RbCdBiI6 in P312, No. 149, at 4.5 gigapascals
functional: r2SCAN
relative change in volume ΔV/V0: -19.63 %